Calculated properties

We ran HSE06-D3(BJ)//r²SCAN+rVV10 on the reaction [C2H3O2]* + Ru(EtCp)(NC4H4) → EtCp* + [C2H3O2]Ru(NC4H4) (Ru(EtCp)(NC4H4) = (ethylcyclopentadienyl)(pyrrolyl)ruthenium) at a full inhibitor layer of acetic acid (bound by AcOH + OH* → C2H3O2* + H2O; 3.4 per nm²), less one molecule per cell, on a-SiO2 with an OH site density of 4.1 sites/nm² (in-plane cell area 1.45 nm²) (remark: not checked against measurements; from a constrained structure, not a true saddle; one patch of a glass that a learned potential made; the slab has a lower form) and found that its saddle-point energy relative to the isolated reactants is 2.67 eV and its energy barrier with respect to the adsorbed state is 3.81 eV.